Simulation summary

PBEsol ΔSCF on r2SCAN+rVV10 geometries run on F/Si(100)-(2×1) (1 ML, one F per dimer atom), surface Si atom (bonded to F and 2 Si, and to Cl of the adsorbate; 1.5 Å below the adsorbate-free surface's top heavy atom; one of 2 alike) beside reacted Cl2 (split into 2 × Cl (on Si)), surface coverage 0.85 nm⁻² (remark: other products may be lower) finished: core-level Si 2p3/2 binding energy (from the vacuum level of the adsorbate-free surface, calibrated to one measured line) = 107.42 eV, core-level Si 2p3/2 binding-energy shift (relative to the substrate's own line) = 1.79 eV
r2SCAN ΔSCF on r2SCAN+rVV10 geometries run on α-cristobalite-type SiO2(101) with 4.9 CH3/nm² attached to surface silicon atoms, surface Si atom (bonded to 3 O, and to O of the adsorbate; 2.3 Å below the adsorbate-free surface's top heavy atom) beside reacted N2O (turned into CH3N2O (with CH3 from the slab, on Si)), surface coverage 0.61 nm⁻² (remark: its lab check passed, but had no case like this; other products may be lower) finished: core-level Si 2p3/2 binding energy (from the vacuum level of the adsorbate-free surface, calibrated to one measured line) = 107.54 eV, core-level Si 2p3/2 binding-energy shift (relative to the substrate's own line) = 0.07 eV, initial-state part of the Si 2p3/2 shift (relative to the substrate's own line) = 0.13 eV, final-state (screening) part of the Si 2p3/2 shift (relative to the substrate's own line) = -0.06 eV